{"compound": "monoclinic Ba2LaBiO6", "space_group": "P21/c", "method": "r2SCAN", "shear modulus [GPa]": 48.2, "Young's modulus [GPa]": 127, "Poisson ratio (ν)": 0.32, "crystal density [g/cm³]": 7.00, "bulk modulus of elasticity [GPa]": 115, "universal anisotropic index": 0.27}
{"compound": "monoclinic YTiSi2O7", "space_group": "C2", "method": "r2SCAN+U", "shear modulus [GPa]": 66.1, "Young's modulus [GPa]": 174, "Poisson ratio (ν)": 0.32, "crystal density [g/cm³]": 3.88, "bulk modulus of elasticity [GPa]": 153, "universal anisotropic index": 1.1}
{"compound": "hexagonal Mg3ZnGa3Ge2", "space_group": "P-62m", "method": "r2SCAN", "shear modulus [GPa]": 18.8, "Young's modulus [GPa]": 51.6, "Poisson ratio (ν)": 0.37, "crystal density [g/cm³]": 5.02, "bulk modulus of elasticity [GPa]": 65.0, "universal anisotropic index": 1.4}
{"compound": "tetragonal Ti2Ni2Al", "space_group": "P42/mnm", "method": "r2SCAN", "shear modulus [GPa]": 65.4, "Young's modulus [GPa]": 173, "Poisson ratio (ν)": 0.32, "crystal density [g/cm³]": 5.79, "bulk modulus of elasticity [GPa]": 163, "universal anisotropic index": 0.10}
{"compound": "hexagonal Laves phase WBe2", "experiment": "density 10.744 g/cm³ (X-ray density)", "method": "r2SCAN", "shear modulus [GPa]": 185, "Young's modulus [GPa]": 437, "Poisson ratio (ν)": 0.18, "crystal density [g/cm³]": 10.8, "bulk modulus of elasticity [GPa]": 228, "universal anisotropic index": 0.00}
{"compound": "orthorhombic V6Al2C", "space_group": "Immm", "method": "r2SCAN", "shear modulus [GPa]": 91.2, "Young's modulus [GPa]": 231, "Poisson ratio (ν)": 0.27, "crystal density [g/cm³]": 5.28, "bulk modulus of elasticity [GPa]": 165, "universal anisotropic index": 0.40}
{"compound": "monoclinic Na4MgSi2Te6", "space_group": "C2", "method": "r2SCAN+rVV10", "shear modulus [GPa]": 16.4, "Young's modulus [GPa]": 40.6, "Poisson ratio (ν)": 0.24, "crystal density [g/cm³]": 4.13, "bulk modulus of elasticity [GPa]": 25.9, "universal anisotropic index": 0.27}
{"compound": "δ′-Ti2N", "space_group": "I41/amd", "experiment": "Ti2N (P42/mnm): density 4.91 g/cm³ (X-ray density)", "method": "r2SCAN", "shear modulus [GPa]": 115, "Young's modulus [GPa]": 287, "Poisson ratio (ν)": 0.25, "crystal density [g/cm³]": 4.83, "bulk modulus of elasticity [GPa]": 191, "universal anisotropic index": 0.27}
{"compound": "BaAgInSe3", "space_group": "P21/m", "method": "r2SCAN+rVV10", "shear modulus [GPa]": 20.6, "Young's modulus [GPa]": 53.3, "Poisson ratio (ν)": 0.29, "crystal density [g/cm³]": 6.21, "bulk modulus of elasticity [GPa]": 40.1, "universal anisotropic index": 0.91}
{"compound": "tetragonal Ba2MgAg3Al4", "space_group": "P-4m2", "method": "r2SCAN", "shear modulus [GPa]": 20.0, "Young's modulus [GPa]": 52.9, "Poisson ratio (ν)": 0.33, "crystal density [g/cm³]": 4.97, "bulk modulus of elasticity [GPa]": 50.6, "universal anisotropic index": 1.4}
{"compound": "PdPtTe4", "space_group": "P2/m", "method": "r2SCAN+rVV10", "shear modulus [GPa]": 32.4, "Young's modulus [GPa]": 82.3, "Poisson ratio (ν)": 0.27, "crystal density [g/cm³]": 9.10, "bulk modulus of elasticity [GPa]": 53.8, "universal anisotropic index": 1.6}
{"compound": "monoclinic KYBeF6", "space_group": "P21/m", "method": "r2SCAN", "shear modulus [GPa]": 27.0, "Young's modulus [GPa]": 69.3, "Poisson ratio (ν)": 0.28, "crystal density [g/cm³]": 3.54, "bulk modulus of elasticity [GPa]": 49.1, "universal anisotropic index": 1.1}